{"compound": "tetragonal AgCu₂I₄", "space_group": "I-4, #82", "system": "neutral Cu on the Ag site, supercell of 35 atoms", "method": "BLYP", "N(E) within ~0.4 eV of EF [states/eV per atom]": 0.770}
{"compound": "orthorhombic ordered Ga₀.₆₂₅Al₀.₃₇₅Sb", "space_group": "Cmm2, #35", "system": "substitutional As impurity at the Sb site (next to 3 Al and 1 Ga), 1-in-16 replacement", "method": "HSE06", "remark": "doubtful: it includes the strain energy of another functional's geometry", "energy of substitution [eV]": -0.45}
{"compound": "tetragonal Ca₃Cu₂O₄Cl₂", "space_group": "I4/mmm, #139", "method": "LAK", "N(E) within ~0.4 eV of EF [states/eV per atom]": 0.142}
{"compound": "ZrNb2N", "space_group": "P4/nmm", "method": "r2SCAN", "N(E) within ~0.2 eV of EF [states/eV per atom]": 0.679}